DFT results

Q: What does HSE06-D3(BJ)//r2SCAN+rVV10 give for bis(N,N'-diisopropylacetamidinato)cobalt adsorbed on a full inhibitor layer of (dimethylamino)trimethylsilane (bound by SiMe3(NMe2) + H* → SiC3H9* + C2H7N; 0.7 per nm²) on methylated amorphous SiO₂ as a model for SiOCH, with 2.8 Si–CH₃ nm⁻² and 1.4 OH nm⁻² (1.45 nm² cell) (remark: not checked against measurements; one patch of a glass that a learned potential made; the slab may have a lower form)?
A: The adsorption energy of the intact molecule, negative when bound is -0.95 eV.

Q: What does r2SCAN+rVV10 give for tris(cyclopentadienyl)lanthanum adsorbed on a full inhibitor layer of butanethiol (bound by BuSH → C4H9S* + ½ H2; 5.6 per nm²) on bare TiN(100) surface (1.78 nm² cell) (remark: not checked against measurements; the reference layer relaxed to a lower form)?
A: The adsorption energy of the intact molecule, negative when bound is -0.72 eV.